Hf3Zr3GaBi2 (space group P-62m), neutral Zr vacancy, 27-atom cell, from the pure elements / r2SCAN+rVV10 / formation enthalpy 2.77 eV
Mg4CdZnO6 (space group C2/m, #12), neutral Zn-on-Mg antisite defect (ZnMg) (site 1 of 2), relative to the pure elements, supercell of 24 atoms / DFT-r2SCAN / formation enthalpy 2.85 eV
V-phase Sc2AlSi2, neutral interstitial B atom (B_{i}), relative to the pure elements, supercell of 30 atoms / DFT-HSE06 (remark: doubtful: it includes the strain energy of another functional's geometry) / formation enthalpy 1.01 eV
IrPtGe2 (space group P21/m, #11), neutral Ge monovacancy (VGe) (6-fold site), relative to the pure elements, supercell of 32 atoms / GAM (remark: doubtful: it includes the strain energy of another functional's geometry) / formation enthalpy 2.34 eV
Ba2AgAuAs2 (space group P-6m2, #187), neutral Au monovacancy (VAu), relative to the pure elements, supercell of 24 atoms / DFT (LDA) (remark: doubtful: it includes the strain energy of another functional's geometry) / formation enthalpy 1.09 eV
Cs2K2CdP2 (space group R-3m, #166), neutral K-on-Cs antisite defect (KCs), relative to the pure elements, supercell of 49 atoms / DFT-HSE06 / formation enthalpy 0.02 eV
TaPtSSe3 (space group P3m1, #156), neutral interstitial H atom (H_{i}), relative to the pure elements, supercell of 24 atoms / rev-vdW-DF2 (remark: doubtful: it includes the strain energy of another functional's geometry) / formation enthalpy 0.48 eV
CdZn6Te7 (space group R3m), neutral Zn vacancy (site 5 of 6), 42-atom cell, from the pure elements / DFT-PBEsol (remark: doubtful) / formation enthalpy 2.21 eV
LiYMo3O8 (space group P3m1, #156), neutral Mo monovacancy (VMo), relative to the pure elements, supercell of 26 atoms / DFT-r2SCAN / formation enthalpy 4.30 eV
HfZr2Pt4Sb4 (space group I-42m, #121), neutral Hf interstitial (Hf_{i}), relative to the pure elements, supercell of 33 atoms / AM05 (remark: doubtful: it includes the strain energy of another functional's geometry) / formation enthalpy 0.62 eV
La2Y2Sn2O (space group I4/mmm, #139), neutral O monovacancy (VO), relative to the pure elements, supercell of 35 atoms / SevenNet-l3i5 (machine-learned potential) / formation enthalpy 5.83 eV
WMo8 (space group I4/mmm, #139), neutral interstitial O atom (O_{i}), 27-atom host supercell, W-rich regime / DFT-HSE06 (remark: doubtful: it includes the strain energy of another functional's geometry) / formation enthalpy 0.43 eV
In2NAs (space group Pmc21, #26), neutral In monovacancy (VIn) (site 2 of 2), relative to the pure elements, supercell of 32 atoms / optPBE-vdW (remark: doubtful: it includes the strain energy of another functional's geometry) / formation enthalpy 2.40 eV
Ca3YAu4 (space group Im-3m, #229), neutral Au-on-Ca antisite defect (AuCa), relative to the pure elements, supercell of 32 atoms / r2SCAN+rVV10 / formation enthalpy 1.25 eV
VWIr2 (space group P4/mmm, #123), neutral interstitial He atom (He_{i}), relative to the pure elements, supercell of 32 atoms / DFT-PBEsol / formation enthalpy 4.74 eV
MgZn3Se3Te (space group P3m1, #156), neutral Te-on-Se antisite defect (TeSe) (next to 1 Mg and 3 Zn), relative to the pure elements, supercell of 32 atoms / DFT-r2SCAN / formation enthalpy 0.63 eV
SnGe4Se3Te2 (space group P1, #1), neutral Ge-on-Te antisite defect (GeTe) (3-fold site), relative to the pure elements, supercell of 30 atoms / vdW-DF (remark: doubtful: it relaxed to a cell whose proportions differ from the given one's by over 8%) / formation enthalpy 1.60 eV
Cs2KCdF6 (space group C2/m), neutral K-on-Cs antisite, 30-atom cell, from the pure elements / DFT-HSE06 (remark: doubtful: it includes the strain energy of another functional's geometry) / formation enthalpy 0.18 eV
YPd7 (space group Fm-3m, #225), neutral interstitial H atom (H_{i}), 32-atom host supercell, Pd-rich regime / PET-MAD-S 1.6 (machine-learned potential) / formation enthalpy -0.11 eV
AuIn2Sn2Sb (space group R-3m, #166), neutral Sn interstitial (Sn_{i}), relative to the pure elements, supercell of 24 atoms / DFT-PBEsol (remark: doubtful: the cells may differ in a second way, such as a distortion that only some of them made, so their differences needn't come from the stated change) / formation enthalpy 0.18 eV
Cs2LiMnH6 (space group P-3, #147), neutral Mn interstitial (Mn_{i}), relative to the pure elements, supercell of 30 atoms / PET-OMat-S (machine-learned potential) / formation enthalpy 2.09 eV
La14AlSn (space group P4/mmm, #123), neutral La monovacancy (VLa) (site 2 of 5), relative to the pure elements, supercell of 32 atoms / DFT-r2SCAN / formation enthalpy 1.27 eV
Sr3Fe2O4Cl2 (space group I4/mmm, #139), neutral Sr monovacancy (VSr) (8-fold site), relative to the pure elements, supercell of 33 atoms / DFT (LDA) (remark: doubtful: it includes the strain energy of another functional's geometry) / formation enthalpy 5.82 eV
Zr5BSn3 (space group P63/mcm, #193), neutral Sn monovacancy (VSn), relative to the pure elements, supercell of 36 atoms / DFT-HSE06 (remark: doubtful: it includes the strain energy of another functional's geometry) / formation enthalpy 3.90 eV